Computed values

DFT (r2SCAN) gives Cl(C)–Oᵢ in 4H-SiC (space group P6₃mc) (4H polytype, charge +1, Cs symmetry, local vibrational mode: the only one, an asymmetric Si-O-Si stretch) (remark: the structure may be metastable in r2SCAN; may depend on the cell's size and k-points) a proportion of the vibrational mode's kinetic energy localised on the oxygen of the defect of 0.70, a greater of the fractional contributions to the mode kinetic energy from the 2 Si neighbours 1.64 Å away from the O of the defect of 0.07, a lesser of the fractional contributions to the mode kinetic energy from the 2 Si neighbours 1.64 Å away from the O of the defect of 0.07 and a vibration angle of the defect's O atom with respect to the c-axis of 90 °.